Simulation summary

Q: What does MACE-MPA-0 (machine-learned potential) give for the point defect V_O⁰ in rhombohedral strontium titanate (SrTiO3) (R-3c, #167) (40-atom cell, chemical potentials of the pure elements) (remark: doubtful)?
A: The formation energy is 4.87 eV.

Task: estimate the r2SCAN meta-GGA result for a neutral S vacancy (next to 2 La, 1 Na and 3 Sr) in NaSr2LaS4 (P2/m) (32-atom cell, from the pure elements).
Answer: formation energy 5.36 eV

Task: estimate the r2SCAN+D3(BJ) result for the point defect Mg_i⁰ in tetragonal RbMgH2F (P4/mmm, #123) (40-atom cell, chemical potentials of the pure elements) (remark: doubtful: it includes the strain energy of another functional's geometry).
Answer: formation energy 5.20 eV

Q: What does DFT-LDA give for the point defect V_As⁰ (site 1 of 2) in orthorhombic In2Al2PAs3 (Amm2, #38) (32-atom cell, chemical potentials of the pure elements) (remark: doubtful: it includes the strain energy of another functional's geometry)?
A: The formation energy is 3.17 eV.

Task: estimate the DFT-LDA result for the point defect V_La⁰ in orthorhombic La2RhNi8Al (Cmmm, #65) (36-atom cell, chemical potentials of the pure elements) (remark: doubtful: it includes the strain energy of another functional's geometry).
Answer: formation energy 5.37 eV

Task: estimate the MACE-MPA-0 (machine-learned potential) result for a neutral S vacancy in MnC2N2S2 (P-1) (28-atom cell, from the pure elements) (remark: doubtful: it includes the strain energy of another functional's geometry).
Answer: formation energy 1.33 eV

Q: What does BEEF-vdW give for the point defect Vac_Zn⁰ in cubic V3Zn2N (P4132, #213) (24-atom cell, chemical potentials of the pure elements)?
A: The formation energy is 1.84 eV.

Task: estimate the r2SCAN meta-GGA result for a neutral Ru vacancy in TiNbWRu (Pmmm) (32-atom cell, from the pure elements).
Answer: formation energy 3.56 eV

Task: estimate the r2SCAN+SOC result for a neutral Pb vacancy (next to 2 S, 3 Se and 1 Te) in Pb6S2Se3Te (P-1) (36-atom cell, from the pure elements) (remark: doubtful: it includes the strain energy of another functional's geometry).
Answer: formation energy 1.99 eV

Q: What does MACE-MPA-0 (machine-learned potential) give for a neutral Ti-on-Hf antisite (site 3 of 3) in Hf3TiVN5 (R3m) (40-atom cell, from the pure elements)?
A: The formation energy is 0.14 eV.

Task: estimate the HSE06 hybrid DFT result for a neutral Pt vacancy in Fe2PtNi (I4/mmm) (32-atom cell, from the pure elements) (remark: doubtful: it includes the strain energy of another functional's geometry).
Answer: formation energy 2.57 eV

Task: estimate the r2SCAN meta-GGA result for the point defect V_In⁰ (site 3 of 3) in orthorhombic LaRh6In5 (Cmmm, #65) (36-atom cell, chemical potentials of the pure elements).
Answer: formation energy 2.47 eV

Task: estimate the SevenNet-0 (machine-learned potential) result for the point defect Vac_Te⁰ (site 4 of 5) in triclinic Mo3VS3Te5 (P1, #1) (24-atom cell, chemical potentials of the pure elements) (remark: doubtful: it includes the strain energy of another functional's geometry).
Answer: formation energy 1.82 eV

Q: What does HSE06+D3(BJ) give for the point defect V_Mo⁰ (site 4 of 4) in monoclinic ordered MoS1.75Te0.25 (Cm, #8) (24-atom cell, chemical potentials of the pure elements) (remark: doubtful: it includes the strain energy of another functional's geometry)?
A: The formation energy is 5.76 eV.

Task: estimate the r2SCAN+SOC result for a neutral Au vacancy (next to 10 Au and 2 Pt) in PtAu3 (Pmmm) (32-atom cell, Pt-rich) (remark: doubtful: it includes the strain energy of another functional's geometry).
Answer: formation energy 0.86 eV

Q: What does r2SCAN meta-GGA give for a neutral H interstitial in BaV2F6 (P-31m) (27-atom cell, from the pure elements) (remark: not the ground state)?
A: The formation energy is 0.74 eV.

Q: What does mBEEF give for the point defect Sn_i⁰ in monoclinic BaSn2O3 (C2, #5) (36-atom cell, chemical potentials of the pure elements) (remark: doubtful: it includes the strain energy of another functional's geometry)?
A: The formation energy is 3.14 eV.

Q: What does MACE-MPA-0 (machine-learned potential) give for the point defect H_i⁰ in orthorhombic Sr5Sn3 (Fmmm, #69) (in the tin-rich limit, using a cell of 32 atoms)?
A: The formation energy is -0.86 eV.

Task: estimate the r2SCAN+rVV10 result for the point defect V_Si⁰ (site 2 of 3) in tetragonal Zr2Pt3NiSi4 (P-4m2, #115) (40-atom cell, chemical potentials of the pure elements).
Answer: formation energy 1.91 eV

Q: What does DFT (PBEsol) give for the point defect Ru_Ti⁰ (site 3 of 3) in tetragonal Ti3Ta2NbRu6 (P4mm, #99) (24-atom cell, chemical potentials of the pure elements)?
A: The formation energy is 2.42 eV.

Q: What does AM05 give for neutral antisite potassium on the rubidium sublattice in monoclinic RbKAgP (P2_1/m) (32-site supercell, all Δμ = 0 relative to the elemental phases) (remark: doubtful: it includes the strain energy of another functional's geometry)?
A: The formation energy is 0.01 eV.

Task: estimate the DFT (PBEsol) result for a neutral Y-on-Sc antisite (site 1 of 3) in Y2Sc3InN6 (C2) (36-atom cell, from the pure elements).
Answer: formation energy 0.50 eV

Task: estimate the DFT (PBEsol) result for the point defect O_i⁰ in trigonal BaOsBiO6 (P312, #149) (27-atom cell, chemical potentials of the pure elements) (remark: doubtful).
Answer: formation energy -0.39 eV

Q: What does rMS-RPBEl give for the point defect V_N⁰ (site 2 of 4) in tetragonal Zr8CN7 (P4/mmm, #123) (32-atom cell, chemical potentials of the pure elements) (remark: doubtful: it includes the strain energy of another functional's geometry)?
A: The formation energy is 3.04 eV.

Q: What does DFT (PBEsol) give for the point defect V_Ba⁰ in cubic Ba2CrNbO6 (Fm-3m, #225) (40-atom cell, chemical potentials of the pure elements) (remark: not the ground state)?
A: The formation energy is 6.15 eV.

Q: What does r2SCAN meta-GGA give for the point defect V_S⁰ in trigonal La3Te2S (P-3m1, #164) (24-atom cell, chemical potentials of the pure elements)?
A: The formation energy is 5.24 eV.

Q: What does DFT (PBEsol) give for the point defect V_Ag⁰ in tetragonal silver gallium telluride (AgGaTe2) (P-4m2, #115) (32-atom cell, chemical potentials of the pure elements)?
A: The formation energy is 0.28 eV.

Q: What does rVV10 give for a neutral Ge-on-Se antisite (site 5 of 5) in Sn3Ge2Se10 (P-3m1) (45-atom cell, from the pure elements)?
A: The formation energy is -0.95 eV.

Task: estimate the SCAN+rVV10 result for the point defect Pd_Ga⁰ in tetragonal MgPdGa (I4mm, #107) (27-atom cell, chemical potentials of the pure elements) (remark: doubtful: it includes the strain energy of another functional's geometry).
Answer: formation energy -0.24 eV

Task: estimate the r2SCAN meta-GGA result for a neutral Ta vacancy (8-fold site) in TaRu2RhAl2 (P4mm) (48-atom cell, from the pure elements) (remark: doubtful).
Answer: formation energy 4.05 eV

Task: estimate the PBEsol+D3 result for the point defect O_i⁰ in rhombohedral Si7CGe6 (R3, #146) (28-atom cell, chemical potentials of the pure elements) (remark: doubtful: it includes the strain energy of another functional's geometry).
Answer: formation energy -2.12 eV

Q: What does MACE-MPA-0 (machine-learned potential) give for a neutral Mn-on-In antisite in MnRh2In (P4/mmm) (under -1% of biaxial strain in the (001) plane, 32-atom cell, from the pure elements)?
A: The formation energy is 0.29 eV.